Computed values

formula & system & method & remark & average Born effective charge of Be along the a axis [e] & avg. Be Born effective charge (BEC, bb component) [e] & mean beryllium Born dynamical charge along c [e] & average Born effective charge of O along the a axis [e] & avg. O Born effective charge (BEC, bb component) [e] & mean oxygen Born dynamical charge along c [e] \\
\hline
anatase-type TiO2 with Ti-site co-doping by 1 Be and 2 Sb per 16 formula units & lowest arrangement found, stress-free, space group P1, the ideal anatase cell's axes a ≤ b & PBEsol on r²SCAN+rVV10 geometries & not checked against measurements & 2.46 & 2.12 & 2.20 & -2.90 & -2.87 & -2.60 \\